Formula, Symmetry, Case, Theory, Remark, Result
β-Si3N4, "P63/m, no. 176", "N_Si, net magnetization 1 μB (q = +2), 0 μB (q = +1)", HSE06, a lower electronic state was found; such energies were too low in their lab check, "E_em for electron capture at q = +2 (vertical, if radiative) 4.04 eV; Franck-Condon photoionization energy for hole release from charge +2 1.73 eV"
cubic diamond (C), -, "nearest-neighbor H_i–C_i pair, charge 0, spin 1/2, about Cs symmetry, nucleus: C with 3 C at 1.32 to 1.42 Å, part of the defect and with the most spin", HSE06, -, ¹³C isotropic hyperfine parameter a_iso 87.9 MHz; ¹³C anisotropic hyperfine parameter b (A∥ = a + 2b) 79.7 MHz; ∫(ρ↑ − ρ↓) dV over the atom's Voronoi cell 0.667 electrons; spin-up minus spin-down s occupation in the atom's PAW sphere 0.026 electrons; N_p↑ − N_p↓ in the atom's PAW sphere 0.430 electrons
"(Ca, Zr)-codoped AlN in the rocksalt structure (8.33% and 8.33% of cation sites, respectively)", -, "zero stress, one Al40Ca4Zr4N48 special quasirandom structure (SQS)", r2SCAN+rVV10, not checked against measurements, lattice parameter a 4.181 Å
polar o-ZrO2 with 6.25% of the cations replaced by Ge, -, "coherent with the (001) plane of the polar phase at +2% biaxial strain, in its own most stable orientation, one SQS supercell (Zr30Ge2O64)", HSE06 on r2SCAN+rVV10 geometries, not checked against measurements, film energy relative to the polar orthorhombic phase (Pca2_1) film -12.7 meV per formula unit
"SiH(CH3)3 + SiH2 → CH3SiH2SiH(CH3)CH3 (insertion, gas phase)", -, -, transition-state theory with Eckart tunneling on PBE0-D3(BJ)//ωB97X-D3(BJ), the same calculation in ωB97M-V missed its lab check on rates; may be far slower at low pressure, log10 of the high-pressure-limit rate constant (cm³ molecule⁻¹ s⁻¹) at 100 °C -16.8; log10 of the high-pressure-limit rate constant (cm³ molecule⁻¹ s⁻¹) at 200 °C -16.2; log10 of the high-pressure-limit rate constant (cm³ molecule⁻¹ s⁻¹) at 300 °C -15.8; log10 of the high-pressure-limit rate constant (cm³ molecule⁻¹ s⁻¹) at 400 °C -15.4
PtAl, P213, "free-standing 0.87 nm diameter [100] nanowire, 20 atoms per repeat, as Al10Pt10", r²SCAN, -, proportion of bulk bonds up to 3.12 Å long missing from the unrelaxed as-cut structure 31 %; ratio of undercoordinated to total atoms N_uc/N_tot for the ideal bulk truncation 80 %
Cl-loss channel forming HfO⁻ in DEA to gaseous HfOCl, -, -, ωB97M-V//ωB97X-D3(BJ), not checked against measurements, reaction threshold energy from thermochemistry at 0 K 3.65 eV
SiH3SiH2 adsorbed on Si-terminated CoSi2(111), -, -, rev-vdW-DF2, this method missed its lab check; a bond is so stretched that an adsorbate may be little more than its pieces, formation energy relative to SiH4(g) and H2(g) -1.31 eV
amorphous InGaZnO4 cooled from the melt at 3 K/ps, -, "O atom (bonded to 1 In, 1 Ga and 1 Zn; 2.68 Å from the defect) at an O vacancy holding two H (charge 0; as two H on metals; the missing O was bonded to 3 In and 1 Zn; nearest metals Zn at 1.9 Å, In at 2.2 Å, In at 2.2 Å, In at 2.3 Å and Ga at 3.1 Å)", r²SCAN, such values missed their lab check; a learned potential made the glass, ¹⁷O QCC (C_Q) 4.95 MHz; asymmetry parameter η of the electric field gradient tensor 0.22
"OH adsorbed on dried amorphous SiO2, with strained, exposed Si and 1.4 free OH per nm²", -, molecularly adsorbed at 0.69 per nm², r2SCAN+rVV10, "one small patch, and a learned potential made the glass; the surface is metastable, as it has a lower form", surface deformation energy 2.93 eV; E(adsorbate in adsorbed geometry) − E(relaxed free adsorbate) 0.01 eV; ΔE_int of the deformed adsorbate and slab -4.89 eV; nonlocal vdW term of the adsorption energy -0.08 eV; change in vibrational zero-point energy (ZPE) due to adsorption 0.17 eV; largest harmonic wavenumber of the adsorbed species 3878 cm^-1
amorphous gallium-zinc oxide (1:2 Ga:Zn), -, "O atom (neighbours Ga at 1.86 Å (which has 4 O), Ga at 1.88 Å (4 O), Zn at 2.02 Å (4 O); 3.78 Å from the defect) at an O vacancy (charge 0; the missing O was bonded to 1 Ga and 2 Zn; nearest metals Zn at 1.4 Å, Ga at 1.5 Å, Zn at 2.2 Å, Ga at 3.2 Å and Ga at 3.5 Å)", HSE06 ΔSCF on r2SCAN geometries, not checked against measurements; a learned potential made the glass, "O 1s chemical shift in binding energy, referenced to the average of all O sites in the defect-free film 0.53 eV"
the gas-phase ion-pair formation e⁻ + AlH2(OiPr) → AlH2⁻ + OiPr⁺ (rearranged) + e⁻, -, -, B2GP-PLYP-D3(BJ)//ωB97X-D3(BJ), not checked against measurements, reaction threshold energy from thermochemistry at 0 K 9.71 eV
gas-phase dissociative ionization e⁻ + MgMe2 → MgMe + CH3⁺ + 2 e⁻, -, -, ωB97M-V//ωB97X-D3(BJ), not checked against measurements, reaction threshold energy from thermochemistry at 0 K 12.54 eV
a free-standing (011) film of 8 cation layers cut from polar orthorhombic (Pca21) HfO2, -, "polar axis c, with 1 × (NH2⁻ added on the positive face and H⁺ added on the negative face) per 37 Å² cell", LDA on r2SCAN+rVV10 geometries, "not checked against measurements; rough, as the bare film leaves this phase", "reaction energy relative to the bare film per pair of charges added to the surfaces, with uptake of NH3 (negative if favorable) -0.815 eV"
gaseous COF2, -, name: carbonyl fluoride, PBE0-D3(BJ)//ωB97X-D3(BJ), not checked against measurements, adiabatic electron affinity EA_ad 0.08 eV; vertical electron detachment energy of the anion 2.14 eV
H2O2 + Si(OH)3(AsH2) → H2O + Si(OH)3(OAsH2) (in water), -, "purely implicit solvation in pure water, undissociated molecules at 1 M", LC-ωPBE-D3(BJ)/SMD//B3LYP-D4, checked against only a few measurements, Gibbs free energy of reaction at 25 °C -389.8 kJ mol⁻¹
dissociation of adsorbed Ta(C2H5)Cl4 into adsorbed TaCl4 and C2H5 on the Al-terminated Al3Ta(110) surface, -, -, harmonic transition-state theory on RPBE//rev-vdW-DF2, -, log₁₀ of the forward rate constant k_f (s⁻¹) at 200 °C 7.7; log₁₀ of the forward rate constant k_f (s⁻¹) at 300 °C 8.6; log₁₀ of the forward rate constant k_f (s⁻¹) at 400 °C 9.2
nickel interstitial in amorphous CaMgSi2O6, -, "q = -1, midgap Fermi level, mean over the most stable site in each supercell", DD-PBE0 on r2SCAN geometries, not checked against measurements; a learned potential made the glass, formation energy with μ_Ni set to the energy of an isolated Ni atom 0.85 eV
N-for-O substitution in amorphous In-Ga oxide with 3 In to every 1 Ga, -, -, r²SCAN, "a learned potential made the glass; not checked against measurements, and a related check on crystals missed", standard deviation of the ε(+1/-1) transition level across defect sites 0.22 eV; standard deviation σ of the site-resolved (+1/-1) charge-state transition levels referenced to the valence-band maximum 0.24 eV
bixbyite In2O3, Ia-3, "Mg on In's site next to Si on In's site, charge 0, on the In site with 6 O at 2.13 to 2.23 Å, atom: Mg with 5 O at 2.05 to 2.17 Å, part of the defect", r²SCAN, -, ground-state q_Bader(Mg) 1.70 e
the gas-phase ion-pair formation e⁻ + GaMe2(hfac) → GaMe2⁺ + hfac⁻ + e⁻, -, hfac: hexafluoroacetylacetonato, ωB97M-V//ωB97X-D3(BJ), not checked against measurements, reaction threshold energy from thermochemistry at 0 K 6.77 eV
amorphous In-Ga-Zn oxide (In:Ga:Zn = 1:1:4), -, "O vacancy (charge +1; the missing O was bonded to 1 In and 2 Zn; nearest metals Zn at 1.8 Å, In at 1.9 Å, Zn at 1.9 Å, Zn at 2.9 Å and In at 3.0 Å)", HSE06, not checked against measurements; a learned potential made the glass, energy measured from the midpoint of the two neighbouring charge states' energies (never thermodynamically stable if positive) 0.79 eV
gas-phase ligand exchange Ru(C2H5)Cp(CO)2 + AlI3 → RuCpI(CO)2 + Al(C2H5)I2, -, -, PW6B95-D3(BJ)//ωB97X-D3(BJ), not checked against measurements, activation enthalpy at 298 K relative to the separated reactants on the singlet surface 7.9 kJ mol⁻¹
first transition state in the aqueous cleavage of the Ga-O bond of Ga(OH)2(H2O)-OGa(OH)2(H2O) (a cluster model of Ga2O3) by NH2OH (by its O), -, "3 further explicit waters, etchant at 1 mol/L, a path on which the metal first binds the new group; at this point: Ga-O forms and H transfer", B3LYP-D4/C-PCM, -, d(Ga–O) for the bond to the leaving group 1.846 Å; imaginary-mode frequency ν_i (magnitude) 487 cm^-1; interatomic distance r(Ga-O) for the developing bond 2.315 Å; ∠(incoming group···central atom–leaving group) 89 °
bare Re(0001), -, "recoil ejection of Re from the surface, kick along the outward normal to the Re atom, which has 9 Re-Re bonds to the surface and is outermost, 0.79 nm² cell at 0 K", r²SCAN, -, mean length of its Re-Re bonds to the surface (before the kick) 2.71 Å; q_Bader of the kicked Re (before the kick) -0.06 e; average QTAIM charge of the Re atoms directly bonded to it before the impulse -0.02 e
orthorhombic Si2CN4, "Aea2, no. 41", B_i, DD-RSH-CAM, a lower state may be missing; the carriers may be the host's own; a charge may not be stable; this method missed its lab check, transition level ε(-2/-3) measured from the VBM 5.97 eV; transition level ε(-2/-3) measured down from the CBM 1.50 eV
amorphous In-Ga-Zn-O (In:Ga:Zn = 1:2:1), -, "Ga atom (neighbours O at 1.84, 1.87 and 1.95 Å; nearest metal Zn at 2.94 Å; 1.9 Å from the defect) with the most spin in its sphere at an O vacancy (charge +1; the missing O was bonded to 3 Ga; nearest metals Ga at 1.8 Å, Ga at 1.9 Å, Ga at 2.1 Å, Zn at 2.7 Å and Ga at 3.6 Å)", HSE06 on r2SCAN geometries, not checked against measurements; a learned potential made the glass; this method's Ga and In couplings were 30 to 70% too small in two measured radicals; the isotropic part lacks core polarization; this form is never the stable one in HSE06, "Fermi contact term of the ⁶⁹Ga nucleus 2759 MHz; principal hyperfine parameter A_ii(⁶⁹Ga), smallest by absolute value 2676 MHz; principal ⁶⁹Ga hyperfine coupling constant of intermediate magnitude 2678 MHz; principal value of A(⁶⁹Ga) with the largest magnitude 2922 MHz"
amorphous HfOF2, -, "reaction Hf(CH3)3* + F* → Hf vacancy + HfF(CH3)3(g) at a top Hf atom (originally bonded to 6 F), 1.39 nm² cell", r2SCAN+rVV10, not checked against measurements; one site of one small amorphous model, energy required for desorption of the etch product 2.55 eV
zincblende Si0.5Ge0.5, -, "F_i, ordered alloy, total magnetic moment 0 μB for q = +1 and 1 μB for q = 0", DD-r2SCAN, the same atoms are lower as another defect; one charge is never the lowest (negative U), generalised configuration coordinate offset ΔQ between the +1 and 0 charge states 2.76 amu^½ Å; ΔR_max between charge states +1 and 0 0.30 Å
"antipolar orthorhombic (Pbca) ZrO2 with La on 6.25% of the cation sites, Ge on 3.12% of the cation sites and compensating vacancies on 1.56% of the O sites", -, "stress-free, one quasi-random Zr29La2GeO63 cell", HSE06 on r2SCAN+rVV10 geometries, not checked against measurements, ΔE relative to the polar Pca2_1 phase 3.8 meV per formula unit
wurtzite AlN, "P63mc, no. 186", "Ag_Al, direction-averaged, q = -2, n_def = 1e20 cm⁻³, carrier-phonon scattering not included", PBEsol (partly with r2SCAN force constants) + T-matrix and Boltzmann transport, "the same calculation in r2SCAN missed its lab check on dopants that give free carriers; the defect's scattering is probably a little low; from a small supercell, whose images affect the defect strongly", phonon thermal conductivity at 200 K 137 W/(m K); phonon thermal conductivity at 400 K 88.9 W/(m K); phonon thermal conductivity at 600 K 66.6 W/(m K)
gas-phase reaction Al(C2H5)2Cp → Al(C2H5)2 + Cp, -, -, CCSD(T)//PBE0-D3(BJ), not checked against measurements, enthalpy of reaction at 298 K 338.6 kJ mol⁻¹